First-principles data

* monoclinic ZrO2, Cl-O pair (Cl(O)–O(i)), charge -1, on the O site with 3 Zr at 2.05 to 2.16 Å, atom: O with 3 Zr at 2.12 to 2.19 Å, 4 O at 2.39 to 2.65 Å and 1 Cl at 2.64 Å, part of the defect: PBEsol ΔSCF on r2SCAN geometries (remark: such values missed their lab check) O 1s XPS chemical shift vs. the mean of all oxygen sites in the defect-free crystal -1.05 eV
* Hf(N(CH3)2)4(NH) adsorbed on Hf/N-terminated HfN(100): rev-vdW-DF2 (remark: the program warned about an electronic state) closest Hf(ads)–N(surf) contact 2.33 Å, shortest bond between an Hf atom of the adsorbate and an Hf atom of the surface 3.27 Å, closest N(ads)–Hf(surf) contact 2.09 Å, d_max(Hf-N) within the adsorbate 2.55 Å, d_max(C-N) within the adsorbate 1.47 Å
* Si substituting for Co at the Σ3 (112)[1-10] symmetric tilt grain boundary in fluorite CoSi2, one antisite atom per 1.04 nm²: DFT-PBEsol (remark: not checked against measurements) segregation energy at the most stable site, relative to a substitutional site in bulk CoSi2 (negative = favorable segregation) -0.52 eV
* a single Rh adatom on bare GaN(10-10): r2SCAN+rVV10 adatom–N bond length (shortest) at the lowest-barrier diffusion transition state 2.02 Å, perpendicular height at the transition state for the most favourable hop, referenced to the clean surface's highest atom 1.79 Å, Bader charge at the saddle point for the most favorable hop 0.09 e, adatom spin moment magnitude (Hirshfeld) at the lowest-barrier hopping saddle point 0.99 μ_B
* dissociation of adsorbed N2O into adsorbed N2 and O on Rh(111): non-spin-polarized r2SCAN+rVV10//rev-vdW-DF2 in VASP (remark: the same calculation in rev-vdW-DF2 missed its lab check; these minima needn't be the lowest) Ea (forward, from the last local minimum before the TS) 0.097 eV, activation energy for the back reaction from the local minimum just after the saddle point 2.953 eV
* Y interstitial in carbon-doped oxide (SiCOH) with CH3:Si = 2:3, Fermi level in the centre of the gap: PBEsol on r2SCAN geometries (remark: not checked against measurements; the glass is a bond-switching model; a higher charge may be more stable) lowest-energy charge state 1 e
* the aqueous cleavage of the Si-C bond of Si(CH2SiH3)2(OH)-CH2SiH3 (a cluster model of SiC or SiCO) by acid hydrolysis with H3O⁺, 3 further explicit waters, etchant at 1 mol/L, dissociative path: PBE0-D3(BJ)/SMD//B3LYP-D4 (remark: this method missed its lab check; in ωB97M-V/SMD it lies below a neighboring minimum, so is no barrier from that side; probably too high, as the hydronium must stay beside the bond) free energy of the second transition state (Si–C bond breaking and hydrogen transfer) relative to the isolated reactants at 25 °C 125.4 kJ mol⁻¹, relative Gibbs energy of the third transition state (hydrogen transfer, 25 °C, separated reactants = 0) 106.9 kJ mol⁻¹
* amorphous InGaZnO4 of low density (5.24 g/cm³), O atom (bonded to 3 In and 1 Zn at 2.04 to 2.16 Å), defect-free, quenched sample 4: HSE06 on r2SCAN geometries (remark: such values missed their lab check; a learned potential made the glass) C_Q (e²qQ/h) of ¹⁷O -0.98 MHz
* an adlayer of HCOO on Ru(0001), 1.02 nm² cell: r2SCAN+rVV10//rev-vdW-DF2 (remark: a forced packing, past saturation) mean energy of formation per adspecies at a surface density of 11.8 nm⁻², relative to H2O(g), CH4(g) and H2(g) 1.92 eV
* gas-phase ion-pair formation e⁻ + SnMe3(OAc) → SnMe3⁺ + OAc⁻ + e⁻: ωB97M-V//ωB97X-D3(BJ) (remark: not checked against measurements) thermochemical threshold Eth(0 K) 7.29 eV
* zero-bias MIM junction of FE Hf0.5Zr0.5O2(001) (Pca2_1) with Ir(110) on both sides, single-domain ordered-alloy film of 8 cation layers, abrupt interfaces, fcc-Ir coherently strained to the film, cubic fluorite as the polarization reference: r2SCAN+rVV10 (remark: not checked against measurements) normalized out-of-plane polarization P/P_bulk in the middle of the film 106 %
* AlCo in Pm-3m, No. 221, free-standing (100) slab, 1.84 nm thick,, thickness 13 atomic layers, two Al-terminated surfaces, T = 300 K, I ∥ [010]: r2SCAN on rescaled PBEsol geometries (remark: not checked against measurements) conductance per unit width in the ballistic limit 11.9 G₀/nm, ballistic Landauer conductance per cross-sectional area G/A 0.504 ×10¹⁵ S/m², bulk-normalized ballistic conductance per area 1.21, fraction of bulk conductivity at the same constant scattering time 1.31, relative contribution of the majority spin channel to the total ballistic conductance 69 %
* cleavage of the Ge–Si bond by HF in water for the GeH(OH)2-SiH3 cluster model of SiGe, 3 added explicit waters, c(etchant) = 1 mol/L, along the associative path: r2SCAN-D4/SMD//B3LYP-D4 (remark: this method missed its lab check; the change with temperature is unreliable; ωB97M-V's barriers for Ge and SiGe are far above those from measured etch rates) log10(k_Eyring/s⁻¹) per bond at 80 °C with 1 mol/L etchant -10.2
* gas-phase reaction HfBr4 → HfBr3 + Br: a collision-limit estimate on PBE0-D3(BJ) with Lindemann falloff (remark: not checked against measurements) lg(k_upper / s⁻¹) at 300 °C, 100 Pa of N2 -22.1
* ZrSi2 in Cmcm, randomly placed Zr vacancies, 5.9 per 100 lattice sites, or 18% of the Zr sites: DFT-PBEsol N(EF) 0.29 states/(eV atom)
* p(2×2)-O/Ir(111) (0.25 ML, fcc hollow), F atom (bonded to C; one of 6 alike) of intact adsorbed hexafluoroacetylacetone (enol), at a coverage of 0.98/nm²: r2SCAN+rVV10 (remark: a bond of the surface opens) bond distance R(F–C) 1.35 Å, vertical position with respect to the top non-H surface atom prior to adsorption 2.0 Å
* aqueous Si–O cleavage intermediate of Si(OH)3-OSi(OH)3 (cluster model for SiO2) with F⁻ as the attacking species, 4 further explicit waters, etchant at 1 mol/L, associative path; at this point: adduct: ωB97M-V/SMD//B3LYP-D4 Wiberg bond order between the central Si and the leaving O 0.57, net atomic charge of the silicon centre from intrinsic atomic orbitals 1.91 e, IAO charge on the leaving O -1.05 e, Wiberg bond index of the newly formed Si–F bond 0.47
* a 3-atom Mo cluster on Ti(0001), lowest flat-lying form: DFT-PBEsol (remark: the program warned about an electronic state; the slab's magnetism may be an artefact) minimum Mo-Mo interatomic distance in the cluster 2.35 Å, distance to the nearest surface Ti atom 2.37 Å, total Hirshfeld spin moment of the cluster 0.0 μ_B, cluster–support adhesion energy, E_adh (gas-phase cluster fixed in the adsorbed geometry as reference, positive for binding) 12.06 eV
* diamond-cubic Ge in Fd-3m, vacancy of Ge, at the measured lattice, charge -3, spin 1/2, about C1 symmetry, nucleus: Ge with 4 Ge at 2.45 to 2.49 Å, 4.31 Å from the atom with the most spin: DFT-HSE06 (remark: probably depends on the cell's size; sensitive to the k-mesh) integrated spin magnetization in the atom's Voronoi volume 0.037 electrons, s-orbital spin population in the atom's PAW sphere 0.003 electrons, p-orbital spin population in the atom's PAW sphere 0.020 electrons, d-orbital spin population in the atom's PAW sphere 0.001 electrons
* gas-phase formation of SiCl3CH3 and Al(CH3)2Cl from SiCl4 and Al(CH3)3 via ligand exchange: ωB97M-V//ωB97X-D3(BJ) (remark: not checked against measurements) enthalpy of the singlet transition state relative to the separated reactants at 298 K 71.3 kJ mol⁻¹
* CH3CH2C(C)O(ads) on Mo(321): rev-vdW-DF2 closest C(ads)–Mo(surf) contact 2.13 Å, closest O(ads)–Mo(surf) contact 2.08 Å, d_max(C-C) within the adsorbate 1.54 Å, d(C–O) in the adsorbate 1.39 Å
* dissociation of GaFBr into GaF and Br in the gas phase: B2GP-PLYP-D3(BJ)//ωB97X-D3(BJ) (remark: not checked against measurements) BDE at 0 K 1.35 eV
* β-Si3N4(0001) surface terminated with 6.0 OH nm⁻² and 6.0 NH nm⁻², reaction OH* + aniline → NHPh* + H2O, surface cell area 1.50 nm²: r2SCAN+rVV10 (remark: the slab has a lower form) Si–N bond length of the newly formed bond in the product 1.76 Å
* aqueous Si-N bond scission in SiF3-NHSiH3 (a cluster representing silicon nitride) by H3PO4 in the presence of H3O⁺, 3 more waters included explicitly, 1 mol dm⁻³ etchant with its components already associated, proceeds associatively: PBE0-D3(BJ)/SMD//B3LYP-D4 (remark: this method missed its lab check; ωB97M-V's Si-N barriers are far below those from measured etch rates) Gibbs free energy of activation ΔG‡ at 25 °C for the greatest climb from the reactants or any previously reached minimum 54.6 kJ mol⁻¹, log10 of the pseudo-first-order Eyring rate constant per bond in s⁻¹ at 25 °C and 1 mol/L preassociated etchant 3.2
* perfect crystal of CsCl-type IrAl, tensile test along the (111) normal at 0 K with fixed in-plane lattice parameters and no shear, slip prevented by using the smallest cell, tension taken as positive: DFT-PBEsol normal stress under 31.5% tensile strain 35.6 GPa, normal stress under 33% tensile strain 35.5 GPa, normal stress under 36% tensile strain 35.2 GPa, normal stress under 39% tensile strain 34.7 GPa
* bare (110)-oriented tungsten surface, C atom (bonded to 3 C) of intact adsorbed Ru(EtCp)2, at a coverage of 0.88/nm²: PBEsol ΔSCF on r2SCAN+rVV10 geometries (remark: its lab check passed, but had no case like this; partly dissociated, with a bond stretched by over 18%) Fermi-referenced C 1s XPS binding energy calibrated to a single measured peak 284.02 eV
* F_O in amorphous In-Ga-Zn-O (In:Ga:Zn = 2:2:1), site-averaged: DFT-r2SCAN (remark: a learned potential made the glass; not checked against measurements; some sites trap no further electrons; some of its traps are shallow in r2SCAN, and may ionise in a larger cell) Ec − ε(−/+) -0.88 eV
* amorphous Ta2O5 with 4.7 OH per nm², reaction O-H* + Ru(tmm)(CO)3 → O-Ru(CO)3(tmm·H)* (Ru(tmm)(CO)3 = tricarbonyl(trimethylenemethane)ruthenium) at a full inhibitor layer of ethanol (bound by EtOH + OH* → C2H5O* + H2O; 4.7 per nm²), less one molecule per cell,, 1.27 nm² cell, gas at 10 Pa: transition-state theory on r2SCAN+rVV10 (remark: not checked against measurements; one patch of a glass that a learned potential made; the slab has a lower form; with estimated vibrations) Arrhenius activation energy at 250 °C, relative to the adsorbed state 1.11 eV, log10 of the pre-exponential factor for the reaction from the adsorbed state in s⁻¹ at 250 °C 12.2, log10 of the surface reaction rate constant relative to the adsorbed state, k in s⁻¹, T = 250 °C 1.6, log10(k_−1/s⁻¹) for the reverse step at 250 °C 0.3, log₁₀ of the forward reaction rate per surface site (s⁻¹) at 250 °C, back reaction ignored -6.6
* wurtzite Al0.67Sc0.33N with La on 8.33% of the cation sites, (0001) film at +3% biaxial strain, one quasi-random Al28Sc16La4N48 cell, lowest unconstrained path found for polarization reversal in 48 formula units: HSE06 on r2SCAN+rVV10 geometries (remark: not checked against measurements) ΔEsw (switching barrier) 37.6 meV per formula unit
* CH2NH2(ads) on Cu(111): rev-vdW-DF2 closest C(ads)–Cu(surf) contact 2.02 Å, closest N(ads)–Cu(surf) contact 2.06 Å, d(C–H) in the adsorbate 1.10 Å, d(C–N) in the adsorbate 1.49 Å, d(N–H) in the adsorbate 1.02 Å
* thermal ALD of WSi2 on the Si-terminated (112) face of WSi2 in its tetragonal structure (WOF4 pulse then Si3H8 pulse), doses: 10 Pa for 2 s then 100 Pa for 10 s, with 5 s purges: a mean-field microkinetic model on rev-vdW-DF2 (worse than guessing on published processes) (remark: this model missed its lab check; some by-products' volatility is assumed; saturation is unsure, as dense layers rebuild the surface; no growth of WSi2, with solid SiO2 favoured; that may be false, as this functional puts deposition too far uphill) net growth per cycle of silicon at a deposition temperature of 100 °C 0.00 atoms/nm², net growth per cycle of tungsten at a deposition temperature of 100 °C 0.00 atoms/nm², net growth per cycle of silicon at a deposition temperature of 300 °C 0.00 atoms/nm², net growth per cycle of tungsten at a deposition temperature of 300 °C 0.00 atoms/nm², net growth per cycle of silicon at a deposition temperature of 400 °C 0.00 atoms/nm², net growth per cycle of tungsten at a deposition temperature of 400 °C 0.00 atoms/nm²
* PbAgLi2 in F-43m, No. 216, r²SCAN geometry: PBEsol + Boltzmann transport with a constant mean free path (remark: not checked against measurements) orbital magnetoresistance with the field perpendicular to the current (three-axis average, field × mean free path = 100 T nm) 0.81 %, orbital magnetoresistance with the field perpendicular to the current (three-axis average, field × mean free path = 1000 T nm) 24 %, orbital magnetoresistance with field parallel to current (average of three axes, B times mean free path = 100 T nm) 0.92 %, orbital magnetoresistance with field parallel to current (average of three axes, B times mean free path = 1000 T nm) 20 %